First-principles data

## bare (111) face of copper, reaction HfCl4 → HfCl3* + Cl* at a full inhibitor layer of butylphosphonic acid (bound by BuPO3H2 → PC4H10O3* + ½ H2; 5.4 per nm²), less one molecule per cell,, 1.48 nm² slab cell, gas phase at 10 Pa
transition-state theory on optB88-vdW//r2SCAN+rVV10 results
remark: not checked against measurements; from a constrained structure, not a true saddle; the inhibitors move aside, over an unknown barrier; the reference layer relaxed to a lower form; the top may be a constrained point on the way into the layer; with estimated vibrations
base-10 logarithm of the per-site net rate in s⁻¹ at 150 °C, assuming no competing reactions: -6.2
base-10 logarithm of the per-site net rate in s⁻¹ at 250 °C, assuming no competing reactions: -5.1
base-10 logarithm of the per-site net rate in s⁻¹ at 350 °C, assuming no competing reactions: -4.4